Computed values

Ni3Si (space group Pm-3m), Ar migration by the interstitial mechanism, at rest Ar takes a site of Si and pushes that atom out by r²SCAN + harmonic transition-state theory (remark: not checked against measurements; the lowest interstitial has a host atom off its site, which may take a high barrier to reach; in the undisturbed crystal it would dissolve less, bind to vacancies more strongly and perhaps move faster; the small cell strains the interstitial, raising its energy; the small cell strains the saddle, raising its energy; most of the impurity would be trapped at vacancies, so a measured diffusivity would be lower; reaching this path from the most stable site may cost more) → common logarithm of the diffusion constant in m² s⁻¹ at 100 °C -17.8, common logarithm of the diffusion constant in m² s⁻¹ at 400 °C -13.6, common logarithm of the diffusion constant in m² s⁻¹ at 800 °C -11.6, Arrhenius activation energy Ea of diffusion at 400 °C 0.71 eV, log₁₀ of the diffusivity prefactor in m²/s at 400 °C -8.3
tetragonal Ta₄N₅ (space group I4/m), Oᵢ diffusion, in the fastest direction, along [001] by RPBE + harmonic transition-state theory on rescaled r²SCAN geometries and vibrations (remark: not checked against measurements; most of the impurity would be trapped at vacancies, so a measured diffusivity would be lower) → common logarithm of the diffusion constant in m² s⁻¹ at 100 °C -28.4, common logarithm of the diffusion constant in m² s⁻¹ at 400 °C -18.5, common logarithm of the diffusion constant in m² s⁻¹ at 800 °C -13.9, Arrhenius activation energy Ea of diffusion at 400 °C 1.64 eV, log₁₀ of the diffusivity prefactor in m²/s at 400 °C -6.2
TiAlN2 (space group I41/amd), I migration by the interstitial mechanism, at rest I takes a site of N and pushes that atom out, in the slowest direction, along [001] by RPBE + harmonic transition-state theory on rescaled r²SCAN geometries and vibrations (remark: not checked against measurements; the small cell strains the interstitial, raising its energy; the small cell strains the saddle, raising its energy; one saddle of the network is mostly a move of host atoms, with an assumed prefactor; a lower path may have been missed; most of the impurity would be trapped at vacancies, so a measured diffusivity would be lower; reaching this path from the most stable site may cost more) → common logarithm of the diffusion constant in m² s⁻¹ at 100 °C -57.9, common logarithm of the diffusion constant in m² s⁻¹ at 400 °C -35.1, common logarithm of the diffusion constant in m² s⁻¹ at 800 °C -24.5, Arrhenius activation energy Ea of diffusion at 400 °C 3.79 eV, log₁₀ of the diffusivity prefactor in m²/s at 400 °C -6.7
cubic vanadium carbide (VC) (space group Fm3̄m), Fᵢ diffusion, at rest F takes a site of C and pushes that atom out by r²SCAN+rVV10 + harmonic transition-state theory on rescaled r²SCAN geometries and vibrations (remark: not checked against measurements; run without spin, though r2SCAN would give the crystal moments; the small cell strains the saddle, raising its energy; a lower path may have been missed; most of the impurity would be trapped at vacancies, so a measured diffusivity would be lower) → common logarithm of the diffusion constant in m² s⁻¹ at 100 °C -62.8, common logarithm of the diffusion constant in m² s⁻¹ at 400 °C -37.6, common logarithm of the diffusion constant in m² s⁻¹ at 800 °C -25.9, Arrhenius activation energy Ea of diffusion at 400 °C 4.19 eV, log₁₀ of the diffusivity prefactor in m²/s at 400 °C -6.2
tetragonal TiTaN₂ (space group I4₁/amd), Hᵢ diffusion, no tunneling, in the fastest direction, within the (001) plane by PBEsol + harmonic transition-state theory on rescaled r²SCAN geometries and vibrations (remark: not checked against measurements; the real crystal is probably full of vacancies, unlike this ideal one; most of the impurity would be trapped at vacancies, so a measured diffusivity would be lower) → common logarithm of the diffusion constant in m² s⁻¹ at 100 °C -14.3, common logarithm of the diffusion constant in m² s⁻¹ at 400 °C -10.8, common logarithm of the diffusion constant in m² s⁻¹ at 800 °C -9.2, Arrhenius activation energy Ea of diffusion at 400 °C 0.59 eV, log₁₀ of the diffusivity prefactor in m²/s at 400 °C -6.4
Mo3Si (space group Pm-3n), N migration by the interstitial mechanism by PBEsol + harmonic transition-state theory on rescaled r²SCAN geometries and vibrations (remark: not checked against measurements) → common logarithm of the diffusion constant in m² s⁻¹ at 100 °C -15.4, common logarithm of the diffusion constant in m² s⁻¹ at 400 °C -11.6, common logarithm of the diffusion constant in m² s⁻¹ at 800 °C -9.8, Arrhenius activation energy Ea of diffusion at 400 °C 0.64 eV, log₁₀ of the diffusivity prefactor in m²/s at 400 °C -6.8
cubic tantalum (Ta) (space group Im3̄m), Arᵢ diffusion by r²SCAN+rVV10 + harmonic transition-state theory on rescaled r²SCAN geometries and vibrations (remark: not checked against measurements; most of the impurity would be trapped at vacancies, so a measured diffusivity would be lower) → common logarithm of the diffusion constant in m² s⁻¹ at 100 °C -16.1, common logarithm of the diffusion constant in m² s⁻¹ at 400 °C -12.0, common logarithm of the diffusion constant in m² s⁻¹ at 800 °C -10.2, Arrhenius activation energy Ea of diffusion at 400 °C 0.67 eV, log₁₀ of the diffusivity prefactor in m²/s at 400 °C -7.0
tetragonal dititanium nitride (Ti₂N) (space group P4₂/mnm), Pᵢ diffusion, at rest P takes a site of N and pushes that atom out, in the slowest direction, within the (001) plane by RPBE + harmonic transition-state theory on rescaled r²SCAN geometries and vibrations (remark: not checked against measurements; the lowest interstitial has a host atom off its site, which may take a high barrier to reach; in the undisturbed crystal it would dissolve less, bind to vacancies more strongly and perhaps move faster; one saddle of the network is mostly a move of host atoms, with an assumed prefactor; a lower path may have been missed; reaching this path from the most stable site may cost more) → common logarithm of the diffusion constant in m² s⁻¹ at 100 °C -41.5, common logarithm of the diffusion constant in m² s⁻¹ at 400 °C -26.0, common logarithm of the diffusion constant in m² s⁻¹ at 800 °C -18.9, Arrhenius activation energy Ea of diffusion at 400 °C 2.57 eV, log₁₀ of the diffusivity prefactor in m²/s at 400 °C -6.8
MoSi2 (space group I4/mmm), O migration by the interstitial mechanism, in the fastest direction, within the (001) plane by r²SCAN+rVV10 + harmonic transition-state theory on rescaled r²SCAN geometries and vibrations (remark: not checked against measurements) → common logarithm of the diffusion constant in m² s⁻¹ at 100 °C -18.0, common logarithm of the diffusion constant in m² s⁻¹ at 400 °C -12.5, common logarithm of the diffusion constant in m² s⁻¹ at 800 °C -10.0, Arrhenius activation energy Ea of diffusion at 400 °C 0.91 eV, log₁₀ of the diffusivity prefactor in m²/s at 400 °C -5.7
RuSi (space group Pm-3m), I migration by the interstitial mechanism, at rest I takes a site of Si and pushes that atom out by r²SCAN + harmonic transition-state theory (remark: not checked against measurements; the small cell strains the interstitial, raising its energy; the small cell strains the saddle, raising its energy; one saddle of the network is mostly a move of host atoms, with an assumed prefactor; most of the impurity would be trapped at vacancies, so a measured diffusivity would be lower) → common logarithm of the diffusion constant in m² s⁻¹ at 100 °C -32.0, common logarithm of the diffusion constant in m² s⁻¹ at 400 °C -21.1, common logarithm of the diffusion constant in m² s⁻¹ at 800 °C -16.1, Arrhenius activation energy Ea of diffusion at 400 °C 1.80 eV, log₁₀ of the diffusivity prefactor in m²/s at 400 °C -7.7
RhSi (space group Pnma), I migration by the interstitial mechanism, at rest I takes a site of Si and pushes that atom out, in the slowest direction, along [100] by r²SCAN+rVV10 + harmonic transition-state theory on rescaled r²SCAN geometries and vibrations (remark: not checked against measurements; the lowest interstitial has a host atom off its site, which may take a high barrier to reach; the small cell strains the interstitial, raising its energy; the small cell strains the saddle, raising its energy; one saddle of the network is mostly a move of host atoms, with an assumed prefactor; a lower path may have been missed; most of the impurity would be trapped at vacancies, so a measured diffusivity would be lower) → common logarithm of the diffusion constant in m² s⁻¹ at 100 °C -50.1, common logarithm of the diffusion constant in m² s⁻¹ at 400 °C -30.7, common logarithm of the diffusion constant in m² s⁻¹ at 800 °C -21.7, Arrhenius activation energy Ea of diffusion at 400 °C 3.23 eV, log₁₀ of the diffusivity prefactor in m²/s at 400 °C -6.5
hexagonal osmium (Os) (space group P6₃/mmc), Fᵢ diffusion, in the slowest direction, within the (001) plane by PBEsol + harmonic transition-state theory on rescaled r²SCAN geometries and vibrations (remark: not checked against measurements; most of the impurity would be trapped at vacancies, so a measured diffusivity would be lower; reaching this path from the most stable site may cost more) → common logarithm of the diffusion constant in m² s⁻¹ at 100 °C -23.5, common logarithm of the diffusion constant in m² s⁻¹ at 400 °C -15.9, common logarithm of the diffusion constant in m² s⁻¹ at 800 °C -12.3, Arrhenius activation energy Ea of diffusion at 400 °C 1.28 eV, log₁₀ of the diffusivity prefactor in m²/s at 400 °C -6.3
TaN (space group P-6m2), I migration by the interstitial mechanism, at rest I takes a site of N and pushes that atom out, in the slowest direction, along [001] by r²SCAN + harmonic transition-state theory (remark: not checked against measurements; the small cell strains the interstitial, raising its energy; the small cell strains the saddle, raising its energy; one saddle of the network is mostly a move of host atoms, with an assumed prefactor; a lower path may have been missed; most of the impurity would be trapped at vacancies, so a measured diffusivity would be lower) → common logarithm of the diffusion constant in m² s⁻¹ at 100 °C -103.6, common logarithm of the diffusion constant in m² s⁻¹ at 400 °C -60.6, common logarithm of the diffusion constant in m² s⁻¹ at 800 °C -40.6, Arrhenius activation energy Ea of diffusion at 400 °C 7.15 eV, log₁₀ of the diffusivity prefactor in m²/s at 400 °C -7.1
hexagonal titanium (Ti) (space group P6₃/mmc), Pᵢ diffusion, in the fastest direction, within the (001) plane by r²SCAN+rVV10 + harmonic transition-state theory on rescaled r²SCAN geometries and vibrations (remark: not checked against measurements; most of the impurity would be trapped at vacancies, so a measured diffusivity would be lower; reaching this path from the most stable site may cost more) → common logarithm of the diffusion constant in m² s⁻¹ at 100 °C -15.6, common logarithm of the diffusion constant in m² s⁻¹ at 400 °C -11.1, common logarithm of the diffusion constant in m² s⁻¹ at 800 °C -9.0, Arrhenius activation energy Ea of diffusion at 400 °C 0.75 eV, log₁₀ of the diffusivity prefactor in m²/s at 400 °C -5.5
CoSi2 (space group Fm-3m), O migration by the interstitial mechanism by PBEsol + harmonic transition-state theory on rescaled r²SCAN geometries and vibrations (remark: not checked against measurements; one saddle of the network is mostly a move of host atoms, with an assumed prefactor; one hop wasn't confirmed by a DFT saddle, so a barrier may be higher) → common logarithm of the diffusion constant in m² s⁻¹ at 100 °C -20.5, common logarithm of the diffusion constant in m² s⁻¹ at 400 °C -14.7, common logarithm of the diffusion constant in m² s⁻¹ at 800 °C -11.9, Arrhenius activation energy Ea of diffusion at 400 °C 0.98 eV, log₁₀ of the diffusivity prefactor in m²/s at 400 °C -7.3
hexagonal molybdenum phosphide (MoP) (space group P6̄m2), Nᵢ diffusion, in the slowest direction, along [001] by PBEsol + harmonic transition-state theory on rescaled r²SCAN geometries and vibrations (remark: not checked against measurements; most of the impurity would be trapped at vacancies, so a measured diffusivity would be lower) → common logarithm of the diffusion constant in m² s⁻¹ at 100 °C -36.5, common logarithm of the diffusion constant in m² s⁻¹ at 400 °C -22.8, common logarithm of the diffusion constant in m² s⁻¹ at 800 °C -16.4, Arrhenius activation energy Ea of diffusion at 400 °C 2.28 eV, log₁₀ of the diffusivity prefactor in m²/s at 400 °C -5.7
excess nitrogen atom in a-Ta₅₀Si₂₀N₃₀, mean over cells, no tunneling by r²SCAN + harmonic transition-state theory (remark: not checked against measurements; the glass itself settled at a site, which makes this unsure; exchange with the host's own atoms wasn't searched, and may be easier; for H in metallic glasses such barriers are mostly above the measured ones; a learned potential made the glass; may be off by several orders of magnitude) → log10 diff. coeff. (m²/s) at 25 °C -44.7, log10 diff. coeff. (m²/s) at 100 °C -37.1, log10 diff. coeff. (m²/s) at 400 °C -23.4
excess helium atom in a-Ti₄₂Si₈N₅₀, mean over cells, no tunneling by r²SCAN + harmonic transition-state theory (remark: not checked against measurements; a cell of the glass isn't fully settled; the settled glass's own saddles weren't calculated, which makes the barrier unsure; a most stable site has a host atom moved to another place, and a lower one may have been missed; mostly host atoms move at a saddle, so the prefactor is poor; for H in metallic glasses such barriers are mostly above the measured ones; a learned potential made the glass; may be off by several orders of magnitude) → log10 diff. coeff. (m²/s) at 25 °C -42.9, log10 diff. coeff. (m²/s) at 100 °C -35.7, log10 diff. coeff. (m²/s) at 400 °C -22.9
excess boron atom in a-Ru₅₀Ta₅₀, mean over cells, no tunneling by PBEsol + harmonic transition-state theory on rescaled r²SCAN geometries and vibrations (remark: not checked against measurements; one hop may have a higher saddle; an unconverged hop may be higher; a learned potential made the glass; may be off by several orders of magnitude) → log10 diff. coeff. (m²/s) at 25 °C -40.4, log10 diff. coeff. (m²/s) at 100 °C -33.6, log10 diff. coeff. (m²/s) at 400 °C -21.6
excess nitrogen atom in a-TaC, mean over cells, no tunneling by PBEsol + harmonic transition-state theory on rescaled r²SCAN geometries and vibrations (remark: not checked against measurements; the glass itself settled at a site, which makes this unsure; a cell of the glass isn't fully settled; the settled glass's own saddles weren't calculated, which makes the barrier unsure; a most stable site has a host atom moved to another place, and a lower one may have been missed; the chain of hops may not join up in DFT; a site's energy may be too low, if the glass itself settled; an unconverged hop may be higher; for H in metallic glasses such barriers are mostly above the measured ones; a learned potential made the glass; may be off by several orders of magnitude) → log10 diff. coeff. (m²/s) at 25 °C -71.7, log10 diff. coeff. (m²/s) at 100 °C -58.6, log10 diff. coeff. (m²/s) at 400 °C -35.5
hexagonal pentatitanium trisilicide (Ti₅Si₃) (space group P6₃/mcm), Cᵢ diffusion, in the slowest direction, within the (001) plane by r²SCAN + harmonic transition-state theory (remark: not checked against measurements; a lower path may have been missed) → common logarithm of the diffusion constant in m² s⁻¹ at 100 °C -57.6, common logarithm of the diffusion constant in m² s⁻¹ at 400 °C -34.3, common logarithm of the diffusion constant in m² s⁻¹ at 800 °C -23.5, Arrhenius activation energy Ea of diffusion at 400 °C 3.86 eV, log₁₀ of the diffusivity prefactor in m²/s at 400 °C -5.4
orthorhombic iridium monosilicide (IrSi) (space group Pnma), Heᵢ diffusion, on the way He takes a site of Si and pushes that atom out, in the fastest direction, along [010] by RPBE + harmonic transition-state theory on rescaled r²SCAN geometries and vibrations (remark: not checked against measurements; the barrier within one plane is at rougher settings; one hop wasn't confirmed by a DFT saddle, so a barrier may be higher; most of the impurity would be trapped at vacancies, so a measured diffusivity would be lower) → common logarithm of the diffusion constant in m² s⁻¹ at 100 °C -18.1, common logarithm of the diffusion constant in m² s⁻¹ at 400 °C -12.6, common logarithm of the diffusion constant in m² s⁻¹ at 800 °C -10.1, Arrhenius activation energy Ea of diffusion at 400 °C 0.91 eV, log₁₀ of the diffusivity prefactor in m²/s at 400 °C -5.8
an extra He atom in amorphous Ru50Ta50, mean over cells, no tunneling by RPBE + harmonic transition-state theory on rescaled r²SCAN geometries and vibrations (remark: not checked against measurements; a site's energy may be too low, if the glass itself settled; for H in metallic glasses such barriers are mostly above the measured ones; a learned potential made the glass; may be off by several orders of magnitude) → log10 diff. coeff. (m²/s) at 25 °C -29.8, log10 diff. coeff. (m²/s) at 100 °C -25.0, log10 diff. coeff. (m²/s) at 400 °C -16.6
Ti2AlC (space group P63/mmc), He migration by the interstitial mechanism, in the fastest direction, within the (001) plane by r²SCAN+rVV10 + harmonic transition-state theory on rescaled r²SCAN geometries and vibrations (remark: not checked against measurements) → common logarithm of the diffusion constant in m² s⁻¹ at 100 °C -12.6, common logarithm of the diffusion constant in m² s⁻¹ at 400 °C -9.9, common logarithm of the diffusion constant in m² s⁻¹ at 800 °C -8.7, Arrhenius activation energy Ea of diffusion at 400 °C 0.44 eV, log₁₀ of the diffusivity prefactor in m²/s at 400 °C -6.6